When VSi3C4 (space group P3m1) is calculated with DFT-r2SCAN, the density of states within about 0.2 eV of the Fermi level is 0.167 states/eV per atom, the spin polarisation near the Fermi level is 18.88 % and the largest spin moment on one atom is 0.775 μB.